PBEsol on HSE06 geometries gives a fluorine-for-oxygen substitution complexed with a tin vacancy in rutile stannic oxide (defect charge -2, electron spin 1/2, point symmetry ~C1) a total net spin on fluorine atoms of 0.00 electrons, a total net spin on oxygen atoms of 1.02 electrons and a total net spin on tin atoms of -0.02 electrons.
HSE06 on r2SCAN+rVV10 geometries gives Pca2₁ Hf0.5Zr0.5O2 with 18.8% Sn on the cation sites (no applied stress, one quasirandom Hf13Zr13Sn6O64 supercell, single-domain homogeneous reversal by way of the T phase (P4_2/nmc)) a computed Eg (at the transition state) of 5.40 eV.